At the MACE-MPA-0 (machine-learned potential) level, MnMgP [P4/nmm, tetragonal] (remark: without LO-TO splitting) shows a highest phonon wavenumber at q = 0 (without LO–TO splitting) of 284 cm^-1. Experiment gives Ag0.5Au0.5 (alloy, Fm-3m) a formation enthalpy of -0.95 kcal/mol (solid solution). According to PET-OMAD-S (machine-learned potential), AgAu [Fd-3m, cubic] has a heat of formation of -0.04 eV/atom. At the WC level, Mn2AuGe [P4/mmm] (remark: doubtful: the result may owe much to the strain of another method's geometry) shows a DOS within ~0.2 eV of EF of 1.068 states/eV per atom, an average Fermi velocity of 2.577 10⁵ m/s, a spin polarization around the Fermi energy of -41.73 % and a maximum site-projected spin moment of 3.550 μB. At the CHGNet 0.3.0 (machine-learned potential) level, PbSnSSe [R3m] (+1.6% uniaxial strain along [1-100]) shows a lowest zone-center optical phonon frequency (negative if imaginary) of 13.68 cm^-1. At the PBEsol level, MoGeSi [I4mm] shows a density of 7.742 g/cm^3, a mean distance to the closest neighbouring atom of 2.617 angstrom, an a of 3.246 angstrom, a length of lattice vector c of 8.008 angstrom and a ⟨d⟩ from the Mo site to its 10 NNs of 2.653 angstrom. At the r2SCAN level, LuSc2S3 [P-3m1] shows a heat of formation of -2.13 eV/atom. According to MACE-MPA-0 (machine-learned potential), Ni2Nb [Fd-3m, cubic] has an atomic volume of 13.1 Å³/atom. According to HSE06, Ti3Mn2Pd [P4/mmm] has a heat of formation of -0.02 eV/atom. At the PET-OMat-S+D3(BJ) (machine-learned potential) level, In2ZnS2Se2 [P1, triclinic] shows an atomic volume of 25.1 Å³/atom. According to rev-vdW-DF2, Al2RhNb [P4/mmm, tetragonal] (remark: without LO-TO splitting) has a highest phonon wavenumber at q = 0 (without LO–TO splitting) of 368 cm^-1. According to r2SCAN, Cu2ZnZrSe4 [I-42m] (+3% shear strain between [001] and [100]) (remark: without LO-TO splitting) has a highest phonon wavenumber at q = 0 (without LO–TO splitting) of 262 cm^-1. At the vdW-DF3-opt2 level, Pd2Cu2InSn [I4mm] shows a DOS within ~0.2 eV of EF of 0.405 states/eV per atom. At the PBEsol level, Cd3ZnSe4 [P-43m] (at 10 GPa) shows an optical birefringence (extraordinary minus ordinary) of 0.000 and a lowest zone-center optical phonon frequency (negative if imaginary) of -25.09 cm^-1. At the TM level, Al2LaYSi2 [P-3m1, trigonal] shows an atomic volume of 20.9 Å³/atom. According to PBEsol, BaB2ZrS3O3 [P1] (remark: without LO-TO splitting) has a highest phonon wavenumber at q = 0 (without LO–TO splitting) of 1227 cm^-1. At the HSE06+D3(BJ) level, BiSbS2Te [P2/m, monoclinic] shows an average electron effective mass of 0.18 mₑ.